- p(2×1)-O/Mo(110) (0.5 ML, threefold hollow), C atom (in CHO2; bonded to H and 2 O) of reacted HCOOH (split into CHO2 (on Mo) and H (on O)), adsorbed at an areal density of 0.89/nm²: r2SCAN on r2SCAN+rVV10 geometries (remark: other products may be lower) Bader atomic charge q(C) in the electronic ground state 1.62 e, Bader charge of C with the core hole (hole charge included) 0.37 e, gain in QTAIM electron population of the adsorbate due to the core hole (exaggerates the charge transfer) 0.98
- freestanding (111)-oriented Hf0.5Zr0.5O2 thin film 8 cation layers thick, cut from the ferroelectric orthorhombic Pca2_1 phase, both faces modified, each with 4 × (2 F replacing one O) per 45 Å² cell, Hf and Zr occupying alternate planes, polar along c: PBEsol on r2SCAN+rVV10 geometries (remark: not checked against measurements; includes the effect of the field from its faces' net charge) slab excess energy over the bulk crystal and isolated HF and H2O at 0 K, divided by the combined area of both faces -0.662 J m⁻², total energy referenced to the monoclinic (P21/c) bulk crystal and isolated HF and H2O at T = 0 K -61.9 meV per cation, ΔE_rxn per O exchanged for 2 F (clean-slab reference, HF consumed, H2O formed, negative if favored) -1.488 eV
- the gas-phase ligand exchange IrF6 + AlCl3 → IrClF5 + AlCl2F: PBE0-D3(BJ)//ωB97X-D3(BJ) (remark: not checked against measurements; strong spin-orbit coupling is left out) ΔH_rxn at 298 K -58.1 kJ/mol
- Al3Sc (space group Pm-3m), Ni migration by the vacancy mechanism, on Al's site, paired with a vacancy of Al: DFT-r2SCAN (remark: this method missed its lab check) diffusion activation energy at constant vacancy concentration 1.31 eV